Simulation summary

DFT (r2SCAN) predicts that the hexagonal SiGe (101̄0) surface [P6₃mc] (6.8-Å-thick slab passivated with hydrogen) has a distance between the film's outermost nuclei other than H of 5.629 Å and a shortest distance between two atoms other than H of 2.347 Å.
PBE+D3(BJ) gives an isolated sheet of monoclinic LuNbS₆ [Pm] (1L) a mean distance to the nearest neighbour of 2.308 Å, a height between the outermost atoms of 6.173 Å, a lattice constant a of 3.443 Å and a lattice constant b of 5.066 Å.
RPBE gives the orthorhombic Ir₂NiSi₆ (100) surface [Immm] (5.9 Å thick film) a density of states within about 0.2 eV of the Fermi level of 0.474 states/eV per atom.
PET-OMat-S (machine-learned potential) predicts that germanium replacing silicon in rhombohedral Ag₂SiTeO₆ [R3] (sublattice concentration 1/4) has a substitution energy of 2.73 eV.